DFT results

Within unimolecular rate theory on r2SCAN-D4//PBE0-D3(BJ), gaseous Al(CH3)Cl2 (10 Pa in 100 Pa N2) (remark: the same calculation in ωB97M-V missed its lab check on main-group rates) is found to have an upper bound on the total one-step unimolecular decomposition rate constant, as log10(k/s⁻¹), at 100 °C of -27.7. Within r2SCAN molecular dynamics, one impact of a neutral 25 eV Ar atom on α-quartz SiO2(0001) (9.7 geminal silanols per nm²) with 6.3 OH per nm² replaced by Cl (incidence ⊥ surface, Cl 1.52 Å off the incident axis at height 0.7 Å, O 1.33 Å off it at depth 2.2 Å, slab T = 0 K, depth from the top host atom (+ below, − above)) (remark: one trajectory, not a mean) is found to have a projectile depth d(t = 478.9 fs) of -3.13 Å.